Computed values

formula & symmetry & case & functional & remark & result \\
\hline
ordered Hf₀.₂₅Zr₀.₅Ti₀.₂₅N & C2/m & (010) facet, 4.7 Å slab & AM05 & - & density of states within about 0.2 eV of the Fermi energy 0.594 states/eV per atom \\
Zr6PdTe2 & P-62m & - & HISS & - & density of states within about 0.2 eV of the Fermi energy 0.376 states/eV per atom \\
ordered In₀.₅Al₀.₅Sb & Cm & (010) facet, 11.2 Å slab & r²SCAN+D3(BJ) & doubtful & density of states within about 0.2 eV of the Fermi energy 0.414 states/eV per atom \\
C1 Hf3 N2 Nb1 & I4mm & (100) facet, 6.7 Å slab & hybrid DFT (HSE06) & - & density of states within about 0.2 eV of the Fermi energy 0.327 states/eV per atom \\
Ag1 Mg1 Y2 & P4/mmm & (110) facet, 5.2 Å slab & DFT-PBEsol & - & density of states within about 0.2 eV of the Fermi energy 1.260 states/eV per atom \\
Ni1 Si1 V1 & Pnma & (100) facet, 14.8 Å slab & DFT-PBEsol & doubtful: the cells may be in different spin or electronic states, so their differences needn't come from the stated change & density of states within about 0.2 eV of the Fermi energy 0.974 states/eV per atom \\
ordered Hf₀.₅Ti₁.₅CAs & P3m1 & - & DFT-PBEsol & - & density of states within about 0.2 eV of the Fermi energy 0.602 states/eV per atom; polycrystalline shear modulus in the Voigt-Reuss-Hill approximation 81.28 GPa; isotropic Young's modulus in the Voigt–Reuss–Hill (VRH) scheme 211.8 GPa; elastic stiffness constant C11 236.9 GPa; elastic stiffness constant C12 151.9 GPa; elastic stiffness constant C13 134.5 GPa \\
Rh5CuAl4 & P4/mmm & (110) surface, 8.4 Å film & DFT (r2SCAN) & - & density of states within about 0.2 eV of the Fermi energy 0.503 states/eV per atom \\
Ag3 Te1 & Pm3̄m & (111) facet, 9.8 Å slab & r²SCAN+SOC & - & density of states within about 0.2 eV of the Fermi energy 0.204 states/eV per atom \\
Cu5 Pd1 Zn6 & Cmmm & (010) facet, 5.7 Å slab & DFT-PBEsol & - & density of states within about 0.2 eV of the Fermi energy 0.343 states/eV per atom \\
Ca1 Cu4 Mg2 & - & (100) film, ~13 Å thick, indexed on the ordered crystal's axes, outermost Cu replaced by Ag & DFT-PBEsol & - & density of states within about 0.2 eV of the Fermi energy 0.432 states/eV per atom \\
BaAg4As2 & P42/mnm & (001) surface, 8.6 Å film & hybrid DFT (HSE06) & - & density of states within about 0.2 eV of the Fermi energy 0.191 states/eV per atom \\
Al1 C2 Mg1 V4 & P6̄m2 & (112̄0) facet, 4.4 Å slab & DFT (r2SCAN) & - & density of states within about 0.2 eV of the Fermi energy 0.625 states/eV per atom \\
Ti6Bi2N & - & (0001) film, about 14 Å thick (on the ordered crystal's own axes), with Sc for the outermost Bi & DFT (r2SCAN) & doubtful: the cell isn't fully relaxed & density of states within about 0.2 eV of the Fermi energy 1.056 states/eV per atom; spin polarisation in the vicinity of the Fermi level 12.01 %; highest spin magnetic moment among all atomic sites 0.693 μ_B \\
Ge2 La1 Mg1 Rh1 & I4̄m2 & (100) facet, 8.3 Å slab & DFT (r2SCAN) & - & density of states within about 0.2 eV of the Fermi energy 0.533 states/eV per atom \\
Ir1 Pd5 & P6̄m2 & - & hybrid DFT (HSE06) & - & density of states within about 0.2 eV of the Fermi energy 1.368 states/eV per atom \\